{"formula": "trimethylsilylated α-cristobalite SiO2(101) (2.4 OSiMe3/nm², 2.4 OH/nm²)", "case": "band of the antisymmetric deformation of CH3 bonded to Si (6 modes per cell) at the reacting site after the step O-H* + HfCl4 → O-HfCl3* + HCl, 1.6 nm² cell", "xc": "DFT-PBEsol", "remark": "not checked against measurements; one of several forms of this termination; the product may have lower forms; rough, from few k-points", "in-plane IR intensity per cell (x + y) [km/mol]": 61}
{"formula": "otherwise H-passivated Si(001)-(2×1) surface", "case": "band of the antisymmetric deformation of SiH3 bonded to Ge (2 modes per cell) at the reacting site after the step SiH3CH3(g) → SiH3* + CH3* (at neighbouring atoms of two dimers in one row (bare Ge and bare Ge)), 2.4 nm² cell", "xc": "r²SCAN+rVV10", "remark": "not checked against measurements; the product may have lower forms", "infrared intensity I_⊥ (per cell, field perpendicular to the surface plane) [km/mol]": 3.2}